Crystal & Space group & System & Method & Remark & Result \\
\hline
Zn and W co-doped wurtzite GaN (12.5% and 4.17% of cation sites, respectively) & - & zero stress, one Ga40Zn6W2N48 special quasirandom structure (SQS), single-domain & r²SCAN+rVV10 & this method missed its lab check & d33 3.2 pm/V; d31 -1.6 pm/V; d15 -3.0 pm/V; effective thin-film piezoelectric constant d33,f, clamped in plane, along c 2.30 pm/V \\
the gas-phase dissociative electron attachment e⁻ + SnF4(thf) → SnF3(thf)⁻ (as loosely held pieces) + F & - & thf: tetrahydrofuran & ωB97M-V//ωB97X-D3(BJ) & not checked against measurements & thermochemical threshold Eth(0 K) 1.02 eV \\
gaseous NbO(NH2)3 & - & name: triamidooxoniobium & binary-encounter-Bethe (BEB) theory on Hartree-Fock orbitals with an ωB97M-V threshold & not checked against measurements; Hartree-Fock's electronic state may differ from DFT's; a structure keeps a stray imaginary mode & maximum total electron-impact ionization cross section 13.0 Å²; electron impact energy at maximum σ_ion 83 eV \\
Zr-doped Σ3 (111)[1-10] symmetric tilt grain boundary in bcc Mo & - & solute concentration at the boundary of 1 atom/0.69 nm² & RPBE & only its sign in r2SCAN was checked against measurements & effect of solute on work of separation, per solute atom, Rice-Wang (positive = cohesion-enhancing, negative = embrittling), ground-state solute site on either fracture surface -0.46 eV \\
alpha-Al2O3 & R-3c & La on Al's site, charge +1, spin 1/2, about C1 symmetry, nucleus: Al with 6 O at 1.84 to 1.98 Å, 1.88 Å from the atom with the most spin & HSE & the isotropic part lacks core polarization & ²⁷Al Fermi contact coupling A_iso -11.0 MHz; ²⁷Al anisotropic hyperfine constant b (A∥ = a + 2b) 0.74 MHz \\
single Ru interstitial in H-free a-SiOC containing 9% C & - & charge state +1, EF at midgap, averaged over the lowest-energy site of each cell & r²SCAN+rVV10 on r²SCAN geometries & not checked against measurements; the glass is a bond-switching model & solution energy relative to bulk Ru 4.27 eV; solution energy relative to an isolated Ru atom -2.40 eV \\
substrate-free Hf0.5Zr0.5O2 film 8 cation layers thick, cut parallel to the (001) plane of the antipolar Pbca crystal & - & Miller indices referred to a 10.0 × 5.2 × 5.1 Å cell, alternating Hf and Zr planes, clean surface & r²SCAN+rVV10 & not checked against measurements & mean QTAIM charge of the cations in cation plane 1 from the surface (top and bottom averaged) 2.58 e; mean QTAIM charge of the cations in cation plane 2 from the surface (top and bottom averaged) 2.66 e; mean QTAIM charge of the cations in cation plane 3 from the surface (top and bottom averaged) 2.67 e; mean QTAIM charge of the cations in cation plane 4 from the surface (top and bottom averaged) 2.67 e \\
SiHMe3 adsorbed on dried amorphous SiO2, with strained, exposed Si and 1.4 free OH per nm² & - & intact molecule, surface coverage 0.69 nm^-2 & HSE06-D3//r²SCAN+rVV10 & the same calculation in r2SCAN+rVV10 missed its lab check; one small patch, and a learned potential made the glass; the surface is metastable, as it has a lower form; at best metastable, as a reacted form is lower in r2SCAN+rVV10 & Ead (negative values indicate attraction to the surface) -0.66 eV \\
bare Rh(111) slab & - & Si atom (in ClSi; bonded to Cl, and to 3 Rh of the surface) of reacted SiH3Cl (split into ClSi (on Rh) and 3 × H (on Rh)), areal coverage of 1.01 per square nanometer & RPBE ΔSCF on r²SCAN+rVV10 geometries & its lab check passed, but had no case like this; other products may be lower & binding energy of the Si 2p3/2 photoemission line (zero at the Fermi level, calibrated using one measured line) 99.73 eV \\
amorphous Si3N4 with 4.3 NH2 and 4.3 NH per nm² & - & reaction [C2H3O2]* + Mo(NMe2)4 → NMe2* + [C2H3O2]Mo(NMe2)3 (Mo(NMe2)4 = tetrakis(dimethylamido)molybdenum) at a full inhibitor layer of acetic acid (bound by AcOH + NH2* → C2H3O2* + NH3; 4.3 per nm²), 1.16 nm² cell & r²SCAN+rVV10 & one patch of a glass that a learned potential made; the slab has a lower form & reacting Mo–O bond distance at the saddle point 3.12 Å; reacting N–Si bond distance at the saddle point 2.36 Å; reacting Mo–N bond distance at the saddle point 2.36 Å; reacting O–Si bond distance at the saddle point 1.66 Å \\
gas-phase reaction TeH(OEt) → TeH(OH) + C2H4 & - & - & ωB97M-V//PBE0-D3(BJ) & not checked against measurements & reaction enthalpy at 298 K 62.1 kJ mol⁻¹; reaction Gibbs energy, ΔrG, at T = 298 K and p = 1 bar 17 kJ mol⁻¹; reaction Gibbs energy, ΔrG, at T = 500 K and p = 1 bar -15 kJ mol⁻¹; reaction Gibbs energy, ΔrG, at T = 700 K and p = 1 bar -46 kJ mol⁻¹ \\
bond-breaking step that turns adsorbed CH3F into adsorbed CH3 plus fluorine adatom on Ni/Si-terminated NiSi(111) & - & - & optB88-vdW//rev-vdW-DF2 & not checked against measurements & ΔE of reaction with adsorbates at infinite separation -3.11 eV \\
F occupying the oxygen site in a-InGaZnO4 & - & O site originally coordinated by two Ga (1.86, 1.90 Å), Zn (2.06 Å) and In (2.29 Å), EF at the CBM, referenced to ½F2 and ½O2 & HSE & a learned potential made the glass; not checked against measurements; one site in one model; the ion has left its site, so it's more like an interstitial near a neutral vacancy & defect formation energy, q = -1 0.86 eV \\
borosilicate glass (4 B : 15 Si) with a single Zn interstitial & - & 0 charge state, average over supercells & DD-PBE0 on r²SCAN geometries & not checked against measurements; the glass is a bond-switching model & barrier to diffuse 10 Å from its lowest-energy site 1.25 eV \\
heavily zirconium-doped ZnO (P63mc, 6.25% of the zinc replaced, 2.6×10²¹ dopant atoms/cm³) & - & neutral dopants arranged periodically, fixed undoped r2SCAN cell, without spin-orbit interaction & LAK on r²SCAN geometries & not checked against measurements & dopant scattering strength for electrons 1.05 eV from the band edge at scattering vector 0.60 Å⁻¹, as rms matrix element times cell volume 19 eV Å³ \\
zincblende Al0.75Sc0.25N with 4.17% In cation substitution & - & fully relaxed, single Al34Sc12In2N48 SQS & HSE06 on r²SCAN+rVV10 geometries & this method missed its lab check & calculated electronic band gap (counting any defect levels) 4.13 eV \\
aqueous cleavage of the Zn-O bond of Zn(OH)(H2O)2-OZn(OH)(H2O)2 (a cluster model of an oxide of In, Ga, Zn or Sn, such as IGZO or ITO) by acid hydrolysis with H3O⁺ & - & hydrolysis reaction, 3 additional explicit waters, etchant concentration 1 mol/L & ωB97M-V/SMD//B3LYP-D4 & this method missed its lab check; a structure keeps a stray imaginary mode; the metal has fewer neighbors than in many solids, so may react far more easily than its film; the metal may hold too few waters; ωB97M-V's barriers on metals are below measured ones; forms with a further bridge, which can be much lower, were left out & contribution of the gas-phase electronic energy to Δ‡G at T = 25 °C 28.0 kJ mol⁻¹; contribution of implicit solvation to the free energy of activation at 25 °C 3.8 kJ mol⁻¹; ΔZPE term of the free-energy barrier ΔG‡ at 25 °C -4.4 kJ mol⁻¹; thermal enthalpy correction to ΔG‡ (excluding ZPE) at 25 °C -1.7 kJ mol⁻¹; −TΔS‡ at 25 °C 3.0 kJ mol⁻¹ \\
the gas-phase dissociation AlCl(OSiMe3)⁺ (rearranged) → Al(OSiMe3)⁺ + Cl & - & - & ωB97M-V//ωB97X-D3(BJ) & not checked against measurements & D(0 K) 4.86 eV \\
*HCO → *CH + *O on NbSi2(10-12) (Si-terminated) & - & - & rev-vdW-DF2 & - & C-O bond length in the transition state (breaking bond) 1.92 Å; modulus of the imaginary harmonic frequency of the transition structure on a rigid slab 426 cm-1; net charge on the adsorbate at the saddle point (Bader partitioning) -2.15 e; zero-point energy correction to the forward activation energy -0.05 eV \\
gas-phase reaction Al(iPr-amd)(CH3)2 → Al(CH3)3 + CH3CH(CH3)NCNCH(CH3)CH3 & - & iPr-amd: N,N'-diisopropylacetamidinate & RPBE//PBE0-D3(BJ) & not checked against measurements & reaction enthalpy at 298 K 185.7 kJ mol⁻¹ \\
gas-phase dissociation IrCp(cod) → IrCp + cod & - & cod: 1,5-cyclooctadiene & r²SCAN-D4//ωB97X-D3(BJ) & not checked against measurements & BDE at 0 K 5.27 eV \\
reaction GaO(OH)(g) + e⁻ → GaO⁻(g) + OH(g) & - & - & PBE0-D3(BJ)//ωB97X-D3(BJ) & not checked against measurements & thermochemical threshold Eth(0 K) 1.20 eV \\
freestanding (110)-oriented tetragonal ZrO2 (P42/nmc) thin film with a thickness of 6 cation layers & - & hkl in the 3.6 × 3.6 × 5.2 Å cell setting, 1 H2O/26 Å² adsorbed on each face & r²SCAN+rVV10 & not checked against measurements; it may have no barrier to the lower form; sensitive to the arrangement of H; only metastable; the k-mesh can miss a band edge & χ (from bulk CBM, face with higher E_vac) 2.62 eV; χ (bulk CBM, lower-E_vac side) 2.53 eV \\
(2×1)-reconstructed Si(100) surface with each dimer atom capped by one H & - & F atom (in C5H6F3O2; bonded to C; one of 3 alike) of reacted trifluoroacetylacetone (enol) (turned into C5H6F3O2 (with H from the slab, on Si)), areal coverage of 0.85 per square nanometer & r²SCAN ΔSCF on r²SCAN+rVV10 geometries & its lab check passed, but had no case like this; other products may be lower & F 1s core-level binding energy (CLBE, from the surface's pre-adsorption vacuum level, aligned to one measured peak) 692.27 eV \\
substitutional C at a site 2.2 Å below the Ir(111) surface & - & C displaced from the lattice site after relaxation & RPBE on rescaled rev-vdW-DF2 geometries & the same calculation in rev-vdW-DF2 missed its lab check on pure metals & substitution energy of C for Ir (C referenced to gas-phase CH4 minus 2 H2, Ir to solid Ir) 3.63 eV; impurity segregation energy, E(this site) − E(same site type 4.4 Å deep) -0.98 eV \\
amorphous BN with sp² bonding & - & reaction B-N + HF → B-F + H-N of one molecule with one B-N bond, single typical site: bond length 1.46 Å, B under attack with 3 N neighbors, departing N with 3 B neighbors and angles to the bond of 121° and 129° & PBE0-D3(BJ) on r²SCAN+rVV10 geometries & not checked against measurements; the glass is a bond-switching model & encounter complex energy relative to the infinitely separated molecule and glass -0.42 eV \\
Al(C2H5)3 adsorbate on the Al3Sc(111) slab with mixed Al–Sc termination and a pre-existing Cl adlayer of 6.9 atoms/nm² & - & cell cross-section 1.16 nm^2 & r²SCAN+rVV10//rev-vdW-DF2 & the same calculation in rev-vdW-DF2 missed its lab check on clean surfaces & adsorption energy, with more negative values meaning stronger binding -0.83 eV \\
amorphous In-Ga-Zn oxide (In:Ga:Zn = 1:3:2) & - & Ga atom (bonded to 4 O; 3.50 Å from the defect) at an O vacancy holding one H (charge +1; as H on metal; the missing O was bonded to 1 In, 1 Ga and 2 Zn; nearest metals Ga at 1.7 Å, Zn at 2.1 Å, Zn at 2.3 Å, In at 2.8 Å and Ga at 3.5 Å) & r²SCAN & not checked against measurements; a learned potential made the glass; without the cell's charged background, about 0.2 eV higher per unit of positive charge; with the core hole its sign may differ & initial-state ΔBE(Ga 1s) vs. the Ga mean in the defect-free film 0.38 eV; change in the atom's initial-state Ga 1s binding energy on introducing the defect 0.12 eV \\
Li_ad on free-standing ML 2H-MoS2 & - & - & HSE & such sites, shapes and spins missed their lab check & total magnetic moment (spin only) in charge state +1 0.0 μ_B; nearest-neighbour Li–S distance in charge state +1 2.41 Å; height of the Li atom above the outermost atomic plane (q = +1) 1.55 Å; Bader charge on Li (q = +1) 0.91 e; total magnetic moment (spin only) in charge state 0 1 μ_B; nearest-neighbour Li–S distance in charge state 0 2.37 Å \\
H interstitial at the coincidence interface between tetragonal WSi2(110) and Ta-terminated TaN(0001) (WC structure) & - & area per solute 0.71 nm², supercell with 4:9 surface cells, rotation angle 0.2°, in-plane strains in TaN of 3.1% and 2.3% & GGA-PBEsol & the same calculation in r2SCAN missed its lab check; an idealized interface, with no sites tried inside the TaN; the conductor would break within itself first & change in ideal work of separation per segregant atom, Rice-Wang thermodynamic model, segregant on the TaN fracture surface (negative if embrittling) -1.46 eV \\
wurtzite GaN with Zn on 12.5% of the cation sites and Si on 12.5% of the cation sites & - & stress-free, one quasi-random Ga36Zn6Si6N48 cell & HSE & not checked against measurements & ε⊥(0) relative to c at fixed strain 9.66; static k value along c at fixed strain 10.72 \\
individual Re atom on a free-standing graphene membrane with one C vacancy, its 3 undercoordinated neighbours replaced by N & - & adsorbed state, 71-atom supercell of the sheet & r²SCAN+rVV10 & - & adatom-side work function 3.44 eV \\